Simulation summary

With vdW-DF2, we obtain for CoAg₆ (R3̄m, No. 166) a density of states within about 0.2 eV of the Fermi level of 0.481 states/eV per atom, a spin polarisation near the Fermi level of -43.79 % and a largest spin moment on one atom of 1.666 μB. Calculations on Fe₂PtCo₃Ir₂ (Pmmm, No. 47) with GGA-PBEsol yield a density of states within about 0.2 eV of the Fermi level of 1.316 states/eV per atom, a spin polarisation near the Fermi level of 16.24 %, a largest spin moment on one atom of 2.460 μB, a magnetocrystalline anisotropy (positive for an easy axis) of -0.948 meV/atom, a magnetocrystalline anisotropy per volume (positive for an easy axis) of -12.60 MJ/m³ and an orbital moment of the most magnetic element of 0.078 μB. Calculations on Mn₃In₂Si (Cmmm, No. 65) with OFR2 yield a density of states within about 0.2 eV of the Fermi level of 0.475 states/eV per atom and a spin polarisation near the Fermi level of -38.33 %. Calculations on CsRb3Pb2Sb4 (Amm2) (on the lattice of CsRb3Pt2Sb4) with r²SCAN (remark: doubtful) yield a density of states within about 0.2 eV of the Fermi level of 0.738 states/eV per atom. Calculations on Ta₃B₄ (Immm, No. 71) (+1.2% biaxial strain in the (001) plane) with GGA-PBEsol yield a density of states within about 0.2 eV of the Fermi level of 0.273 states/eV per atom, an energy relative to the unstrained cell of 5.471 meV/atom and a mean in-plane stress, positive in tension of 7.576 GPa. Calculations on Ta₅Nb (P3̄m1, No. 164) with LDA (remark: doubtful) yield a density of states within about 0.2 eV of the Fermi level of 1.314 states/eV per atom. Calculations on ScBN₂ (Aem2, No. 39) with rev-vdW-DF2 yield a density of states within about 0.2 eV of the Fermi level of 0.050 states/eV per atom. With GGA-PBEsol, we obtain for Nb₂CoCu (I4/mmm, No. 139) (+3% uniaxial strain along [110]) a density of states within about 0.2 eV of the Fermi level of 0.973 states/eV per atom, an energy relative to the unstrained cell of 8.794 meV/atom and a uniaxial stress, positive in tension of 6.144 GPa. Experiment gives unstrained MnTe2 (pyrite, Pa-3) an ordered moment of 5 μB (for Mn). Calculations on MnTe₂ (Cmce, No. 64) (-0.8% biaxial strain in the (001) plane) with LDA yield a density of states within about 0.2 eV of the Fermi level of 0.675 states/eV per atom, a spin polarisation near the Fermi level of -42.48 %, a largest spin moment on one atom of 2.245 μB, an energy relative to the unstrained cell of 0.774 meV/atom and a mean in-plane stress, positive in tension of -0.612 GPa. With r²SCAN, we obtain for Sc4BSb2 (I4/mmm) (-3% biaxial strain in the (100) plane, other dimensions held) a density of states within about 0.2 eV of the Fermi level of 0.613 states/eV per atom and a mean in-plane stress, positive in tension of -7.344 GPa. With SOGGA, we obtain for Sr₂OsZnO₆ (C2/m, No. 12) a density of states within about 0.2 eV of the Fermi level of 0.409 states/eV per atom, a spin polarisation near the Fermi level of 91.54 % and a largest spin moment on one atom of 1.279 μB. Calculations on Ti₃Au (P4/mmm, No. 123) with r²SCAN yield a density of states within about 0.2 eV of the Fermi level of 1.016 states/eV per atom and a mean Fermi velocity of 1.949 10⁵ m/s. Calculations on In₄SeS (Amm2, No. 38) (+1.5% biaxial strain in the (001) plane) with mBEEF yield a density of states within about 0.2 eV of the Fermi level of 0.216 states/eV per atom. With GGA-PBEsol, we obtain for Li₄IrAuIn₂ (P6̄m2, No. 187) (on the lattice of Mg4IrAuIn2) (remark: doubtful) a density of states within about 0.2 eV of the Fermi level of 0.508 states/eV per atom. Calculations on Y₅PAs₄ (Immm, No. 71) with r²SCAN yield a density of states within about 0.2 eV of the Fermi level of 0.075 states/eV per atom. With r²SCAN, we obtain for Co₆SiGe₃ (Cm, No. 8) (-2.4% uniaxial strain along [001]) (remark: doubtful: the average over energy may be far from the value at the Fermi level itself, and can even change the other way) a density of states within about 0.2 eV of the Fermi level of 0.384 states/eV per atom. With PBEsol+U, we obtain for LaNiRuGe₂ (I4̄m2, No. 119) a density of states within about 0.2 eV of the Fermi level of 0.574 states/eV per atom. Calculations on Y₂Pt₃PdSn₂ (P3m1, No. 156) (on the lattice of Y2Pt3PdGa2) with GGA-PBEsol yield a density of states within about 0.2 eV of the Fermi level of 0.419 states/eV per atom, a shear modulus (Hill average) of 66.78 GPa, a Young's modulus (Hill average) of 180.1 GPa, an elastic constant C11 of 322.8 GPa, an elastic constant C12 of 200.4 GPa and an elastic constant C13 of 138.6 GPa. With GGA-PBEsol, we obtain for MnCo₂In (Fm3̄m, No. 225) a density of states within about 0.2 eV of the Fermi level of 0.808 states/eV per atom, a mean Fermi velocity of 1.966 10⁵ m/s, a spin polarisation near the Fermi level of 35.33 % and a largest spin moment on one atom of 2.774 μB. Calculations on V₂WC₂ (Cmc2₁, No. 36) with GGA-PBEsol yield a density of states within about 0.2 eV of the Fermi level of 0.553 states/eV per atom. Calculations on Zr4C2AsO (R-3m) with MS2 yield a density of states within about 0.2 eV of the Fermi level of 0.373 states/eV per atom. With r2SCAN+SOC, we obtain for Ba₂AgPd₃Zn₄ (C222, No. 21) a density of states within about 0.2 eV of the Fermi level of 0.474 states/eV per atom. Calculations on Sc₆O (P3̄1m, No. 162) (-3.6% biaxial strain in the (0001) plane) with r²SCAN yield a density of states within about 0.2 eV of the Fermi level of 1.435 states/eV per atom, an energy relative to the unstrained cell of 30.21 meV/atom and a mean in-plane stress, positive in tension of -6.638 GPa. With GGA-PBEsol, we obtain for CaRuPb2O6 (R-3) (+4.5% uniaxial strain along [1-100], other dimensions held) a density of states within about 0.2 eV of the Fermi level of 0.382 states/eV per atom, a spin polarisation near the Fermi level of 32.18 %, a largest spin moment on one atom of 0.898 μB, an energy relative to the unstrained cell of 12.79 meV/atom and a uniaxial stress, positive in tension of 6.145 GPa. Calculations on LaNiRuSi₂ (P4/nmm, No. 129) with GGA-PBEsol yield a density of states within about 0.2 eV of the Fermi level of 0.545 states/eV per atom. Calculations on V₉Cu (Cmmm, No. 65) with SCAN yield a density of states within about 0.2 eV of the Fermi level of 1.376 states/eV per atom. Calculations on WAs2 (Cmc21) (-0.5% uniaxial strain along [001]) with GGA-PBEsol yield a density of states within about 0.2 eV of the Fermi level of 0.212 states/eV per atom, an energy relative to the unstrained cell of 0.266 meV/atom and a uniaxial stress, positive in tension of -1.015 GPa. Calculations on NbMoS₄ (R3m, No. 160) (+1.5% shear strain between [11-20] and [1-100]) with HISS yield a density of states within about 0.2 eV of the Fermi level of 0.354 states/eV per atom. Calculations on A15 Nb₃Ge (-1.5% biaxial strain in the (111) plane) with LDA (VWN) (remark: doubtful: the cells may differ in a second way, such as a distortion that only some of them made, so their differences needn't come from the stated change) yield a density of states within about 0.2 eV of the Fermi level of 1.306 states/eV per atom. With HSEsol, we obtain for bcc Al a density of states within about 0.2 eV of the Fermi level of 0.357 states/eV per atom and a mean Fermi velocity of 18.49 10⁵ m/s. With SCAN+rVV10, we obtain for V₄TiC₅ (R3̄m, No. 166) (+2% biaxial strain in the (0001) plane) a density of states within about 0.2 eV of the Fermi level of 0.388 states/eV per atom. Calculations on Ta₆SiC₂ (P6̄, No. 174) with r²SCAN yield a density of states within about 0.2 eV of the Fermi level of 0.628 states/eV per atom.